1. Eu3Nb2O9Zn in P-3m1: r2SCAN meta-GGA saturation magnetisation μ_0M_s 1.27 T